DFT results

With r2SCAN shifted to the HSE06 gap, we obtain for Ti2Pb2BaO7 (R32) a refractive index at 589 nm (across c) of 2.08 and a refractive index at 589 nm (along c) of 1.96.